1. PdI2Br (space group C2/c): r2SCAN+rVV10 ρ_calc 5.96 g/cm3, energy above the lowest-energy combination of other phases 28 meV/atom, crystal binding energy relative to isolated atoms 2.44 eV atom⁻¹